Simulation summary

formula  space group  system  method  result
InOCl  Pmmn  -  r²SCAN  hole effective mass in the heaviest direction 14.85 mₑ; separation ΔE between the top valence band and the next lower band at the hole band edge 0.00 eV; minimum energy separation to the next conduction band for states near the CBM 2.54 eV; smallest energy separation to the next band among states near the valence band maximum 0.00 eV; splitting between the spin-up and spin-down conduction band minima 0.00 eV; abs(E_v↑ − E_v↓) 0.00 eV
Th-Pd-Bi compound ThPdBi  P-62m  -  r2SCAN+rVV10  net magnetic moment μ 0.0 μB/atom
HfMnRh2  Fm-3m  -  GGA-PBEsol  phonon-limited electrical resistivity at 300 K in the lowest-resistivity direction 9.50 micro-ohm cm; average current spin polarisation with electron–phonon scattering alone 24 %; magnitude of the mean spin polarization P of the phonon-limited conductivity 24 %; max. current spin polarization P_max over all directions (e–ph scattering only) 24 %
AgTcO3 (silver technetium oxide)  Pm-3m  -  r²SCAN  volume per atom 11 Å^3/atom
HgReO4 (mercury rhenium oxide)  P21/c  -  G0W0 with spin-orbit coupling  theoretical band gap E_g 4.5 eV
Cs2LiBiBr6  Fm-3m  temperature: 300, bands: hse06, carriers: holes, doping: 19  strained cells' stresses (r2SCAN+rVV10)  longitudinal elastic constant supplied to AMSET 37 GPa
Ba2YAsO6  Fm-3m  -  r²SCAN  volume per atom 14 Å^3/atom
LiGeBr3  P63  -  r2SCAN+rVV10  volume per atom 27 Å^3/atom